Computed values

Hole carriers in tetragonal Ir1 O4 Ta1 (No. 109) was studied in HSE06 + SOC, where its absolute Seebeck coefficient S(T = 600 K) at doping level N = 1e+18 cm⁻³ equals 709 μV/K, its absolute Seebeck coefficient S(T = 600 K) at doping level N = 1e+19 cm⁻³ equals 511 μV/K, its absolute Seebeck coefficient S(T = 600 K) at doping level N = 1e+20 cm⁻³ equals 316 μV/K and its absolute Seebeck coefficient S(T = 600 K) at doping level N = 1e+21 cm⁻³ equals 139 μV/K.

Electrons in ZnVO3F (P21/m) was studied in r2SCAN + SOC (remark: The electrons are so heavy that they may hop rather than move in bands, which the calculation assumes), where its absolute Seebeck coefficient S(T = 600 K) at doping level N = 1e+18 cm⁻³ equals -818 μV/K, its absolute Seebeck coefficient S(T = 600 K) at doping level N = 1e+19 cm⁻³ equals -620 μV/K, its absolute Seebeck coefficient S(T = 600 K) at doping level N = 1e+20 cm⁻³ equals -423 μV/K and its absolute Seebeck coefficient S(T = 600 K) at doping level N = 1e+21 cm⁻³ equals -234 μV/K.